Calculated properties

crystal & space group & functional & remark & mixing energy relative to Sc$_{3}$Al$_{3}$N$_{2}$O$_{6}$ and Sc$_{3}$Al$_{3}$P$_{2}$O$_{6}$ in the C2/m structure [meV/atom] \\
\hline
Sc$_{3}$Al$_{3}$PNO$_{6}$ & Cm, monoclinic & r2SCAN & doubtful: the cell and its end members may not have kept one structure & 28.14 \\